DFT (r2SCAN) predicts that ZrAg2S3 (C2/m, monoclinic) has a single-crystal elastic constant C44 of 4.1 GPa, a single-crystal elastic constant C55 of 24.6 GPa, a single-crystal elastic constant C66 of 5.5 GPa, a single-crystal elastic constant C15 of -19.2 GPa, a single-crystal elastic constant C25 of -15.2 GPa and a single-crystal elastic constant C35 of -22.9 GPa.
r2SCAN+U gives V3Ca2O8 (C2/m, monoclinic) a single-crystal elastic constant C46 of 2.9 GPa.